crystal & case & functional & remark & result \\
\hline
first transition state in the aqueous cleavage of the Si-N bond of Si(OSiH3)2(NH2)-NHSiH3 (a cluster model of silicon oxynitride) by water (helped by H3PO4) & 3 further explicit waters, etchant at 1 mol/L, associative path; at this point: Si-O forms & B3LYP-D4/C-PCM & - & Si-N distance (bond to the leaving group) 1.687 Å; magnitude of the imaginary frequency 80 cm-1; Si-O distance (forming bond) 2.448 Å; angle between the forming bond and the bond to the leaving group 80 degrees \\
third transition state in the aqueous cleavage of the Si-N bond of Si(NHSiH3)F2-NHSiH3 (a cluster model of silicon nitride) by acid hydrolysis with H3O⁺ & 3 further explicit waters, etchant at 1 mol/L, associative path; at this point: Si-N breaks & B3LYP-D4/C-PCM & - & Si-N distance (bond to the leaving group) 3.004 Å; magnitude of the imaginary frequency 55 cm-1 \\
second transition state in the aqueous cleavage of the Si-N bond of Si(NHSiH3)2(OH)-NHSiH3 (a cluster model of silicon nitride) by HF with HCl & 3 further explicit waters, etchant at 1 mol/L, its parts already together, associative path; at this point: H transfer & B3LYP-D4/C-PCM & - & Si-N distance (bond to the leaving group) 1.801 Å; magnitude of the imaginary frequency 866 cm-1 \\
transition state 2 of the Si(NH₂)F₂-N(SiH₃)₂ + HF₂⁻ reaction in water (Si-N cleavage, silicon nitride cluster model) & 3 further explicit waters, etchant at 1 mol/L, associative path; at this point: 2 H transfers & B3LYP-D4/C-PCM & - & Si-N distance (bond to the leaving group) 1.739 Å; magnitude of the imaginary frequency 877 cm-1 \\
fourth transition state in the aqueous cleavage of the Si-N bond of Si(NH2)2F-NHSiH3 (a cluster model of silicon nitride) by HF2⁻ & 6 further explicit waters, etchant at 1 mol/L, associative path; at this point: Si-N breaks & B3LYP-D4/C-PCM & - & Si-N distance (bond to the leaving group) 2.889 Å; magnitude of the imaginary frequency 47 cm-1 \\
second transition state in the aqueous cleavage of the Si-N bond of Si(NH2)3-N(SiH3)2 (a cluster model of silicon nitride) by two HF & 3 further explicit waters, etchant at 1 mol/L, its parts already together, associative path; at this point: 2 H transfers & B3LYP-D4/C-PCM & - & Si-N distance (bond to the leaving group) 1.755 Å; magnitude of the imaginary frequency 975 cm-1 \\
third intermediate in the aqueous cleavage of the Si-N bond of Si(NHSiH3)2F-NHSiH3 (a cluster model of silicon nitride) by HF with acetic acid & 3 further explicit waters, etchant at 1 mol/L, its parts already together, associative path; at this point: adduct & B3LYP-D4/C-PCM & - & Si-N distance (bond to the leaving group) 1.867 Å \\
the first transition state in the aqueous cleavage of the Si-N bond of SiF3-NHSiH3 (a cluster model of silicon nitride) by H3PO4 with H3O⁺ & 3 further explicit waters, etchant at 1 mol/L, its parts already together, associative path; at this point: Si-O forms & B3LYP-D4/C-PCM & - & Si-N distance (bond to the leaving group) 1.680 Å; magnitude of the imaginary frequency 144 cm-1; Si-O distance (forming bond) 2.247 Å; angle between the forming bond and the bond to the leaving group 82 degrees \\
first-formed intermediate en route to Si-N bond rupture when HF attacks Si(NH₂)₃-NHSiF₃ (a cluster representing silicon nitride) in water & 3 further explicit waters, etchant at 1 mol/L, associative path; at this point: adduct & B3LYP-D4/C-PCM & - & Si-N distance (bond to the leaving group) 1.764 Å; Si-F distance (new bond) 1.734 Å; angle between the new bond and the bond to the leaving group 88 degrees \\
reactant-complex minimum on the gas-phase potential energy surface for HN(CH₃)₂ + cyclo[OSiH₂OSiH₂OSiH₂] → CH₃N(CH₃)SiH₂OSiH₂OSiH₂OH & singlet; second reactant: a molecular model of a siloxane ring of three Si; surface modeled: silica & ωB97X-D3(BJ) & - & Si-N distance (bond that the reaction forms) 2.24 Å; Si-N Mayer bond order (bond that the reaction forms) 0.36 \\
the first intermediate in the aqueous cleavage of the Si-N bond of Si(NHSiH3)3-NH2 (a cluster model of silicon nitride) by HF with H3PO4 & 3 further explicit waters, etchant at 1 mol/L, its parts already together, associative path; at this point: adduct & B3LYP-D4/C-PCM & - & Si-N distance (bond to the leaving group) 2.078 Å; Si-O distance (new bond) 1.813 Å; angle between the new bond and the bond to the leaving group 176 degrees \\
TS3 (Si–N bond cleavage, Si nitride model cluster Si(OH)₃-NHSi(OH)₃, aqueous OH⁻ etchant) & 3 further explicit waters, etchant at 1 mol/L, associative path; at this point: Si-N breaks & B3LYP-D4/C-PCM & - & Si-N distance (bond to the leaving group) 2.395 Å; magnitude of the imaginary frequency 159 cm-1 \\
ligand-exchange pathway from SiBr₄ + SiH₃N(CH₃)₂ to SiBr₃N(CH₃)₂ + SiH₃Br in the gas phase & - & ωB97X-D3(BJ) & - & Si-N distance (new bond in the first product) 1.69 Å; Si-N Mayer bond order (new bond in the first product) 1.29; Hirshfeld charge on the Si in the first product 0.32 e; Si-Br distance (new bond in the second product) 2.21 Å; Si-Br Mayer bond order (new bond in the second product) 1.13; Hirshfeld charge on the Si in the second product 0.31 e \\
fourth transition state in the aqueous cleavage of the Si-N bond of Si(NH2)3-NHSiH3 (a cluster model of silicon nitride) by HF2⁻ with NH4⁺ & 3 further explicit waters, etchant at 1 mol/L, its parts already together, associative path; at this point: Si-N breaks & B3LYP-D4/C-PCM & - & Si-N distance (bond to the leaving group) 2.811 Å; magnitude of the imaginary frequency 74 cm-1 \\
second reaction intermediate for cleavage of the Si–N bond in Si(NH₂)₂(OH)-NHSiH₃ (silicon nitride cluster model) by H₂F₃⁻ in aqueous solution & 3 further explicit waters, etchant at 1 mol/L, associative path; at this point: adduct & B3LYP-D4/C-PCM & - & Si-N distance (bond to the leaving group) 1.715 Å; Si-F distance (new bond) 1.713 Å; angle between the new bond and the bond to the leaving group 91 degrees \\
fourth transition state in the aqueous cleavage of the Si-N bond of Si(NH2)3-NHSi(CH3)3 (a cluster model of SiCN) by HF with H3O⁺ & 3 further explicit waters, etchant at 1 mol/L, its parts already together, associative path; at this point: H transfer & B3LYP-D4/C-PCM & - & Si-N distance (bond to the leaving group) 1.859 Å; magnitude of the imaginary frequency 905 cm-1 \\
second intermediate minimum on the reaction path for Si–N bond rupture by H2O with H₂SO₄ assistance in the water-solvated SiN_x model cluster Si(NH₂)₃-NHSiH₃ & 3 further explicit waters, etchant at 1 mol/L, its parts already together, associative path; at this point: adduct & B3LYP-D4/C-PCM & - & Si-N distance (bond to the leaving group) 1.732 Å; Si-O distance (new bond) 1.667 Å; angle between the new bond and the bond to the leaving group 119 degrees \\
second transition state in the aqueous cleavage of the Si-N bond of Si(OH)3-NH2 (a cluster model of silicon nitride) by HF with H3O⁺ & 3 further explicit waters, etchant at 1 mol/L, its parts already together, associative path; at this point: Si-N breaks and H transfer & B3LYP-D4/C-PCM & - & Si-N distance (bond to the leaving group) 2.880 Å; magnitude of the imaginary frequency 61 cm-1 \\
the third intermediate in the aqueous cleavage of the Si-N bond of Si(NH2)2F-NHSiH3 (a cluster model of silicon nitride) by HF2⁻ & 2 further explicit waters, etchant at 1 mol/L, associative path; at this point: adduct & B3LYP-D4/C-PCM & - & Si-N distance (bond to the leaving group) 1.832 Å \\
aqueous Si(CH3)(NH2)2-NHSiH3 & before any attack on the bond shown by the dash & B3LYP-D4/C-PCM & - & Si-N distance (bond to the leaving group) 1.739 Å \\
gas-phase reaction Si(CH3)3(NHSi(CH3)3) + Si(OH)2(OSiH3)2 → Si(CH3)3(OSi(OH)(OSiH3)2) + Si(CH3)3(NH2) & second reactant: a molecular model of a geminal silanol; surface modeled: silica & ωB97X-D3(BJ) & - & Si-N distance (reacting bond in the first reactant) 1.73 Å; Si-N Mayer bond order (reacting bond in the first reactant) 1.08; Hirshfeld charge on the Si at the reaction site in the first reactant 0.42 e; H-O distance (reacting bond in the second reactant) 0.96 Å; H-O Mayer bond order (reacting bond in the second reactant) 0.93 \\
the first transition state in the aqueous cleavage of the Si-N bond of Si(NH2)2F-NHSiH3 (a cluster model of silicon nitride) by NH3 & 3 further explicit waters, etchant at 1 mol/L, associative path; at this point: Si-O forms and H transfer & B3LYP-D4/C-PCM & the vibrations don't confirm a saddle & Si-N distance (bond to the leaving group) 1.709 Å; magnitude of the imaginary frequency 27 cm-1; Si-O distance (forming bond) 2.761 Å; angle between the forming bond and the bond to the leaving group 79 degrees \\
the second intermediate in the aqueous cleavage of the Si-N bond of Si(NH2)2F-NHSiH3 (a cluster model of silicon nitride) by NH3 & 3 further explicit waters, etchant at 1 mol/L, associative path; at this point: adduct & B3LYP-D4/C-PCM & - & Si-N distance (bond to the leaving group) 1.741 Å; Si-O distance (new bond) 1.663 Å; angle between the new bond and the bond to the leaving group 120 degrees \\
third intermediate in the aqueous cleavage of the Si-N bond of Si(NH2)2F-NH2 (a cluster model of silicon nitride) by water (helped by H3PO4) & 3 further explicit waters, etchant at 1 mol/L, associative path; at this point: adduct & B3LYP-D4/C-PCM & - & Si-N distance (bond to the leaving group) 1.955 Å; Si-O distance (new bond) 1.639 Å; angle between the new bond and the bond to the leaving group 88 degrees \\